Calculated properties

## Sr2MgZn4Si3 in P-4m2
r2SCAN+SOC results
N(E) within ~0.4 eV of EF: 0.232 states/eV per atom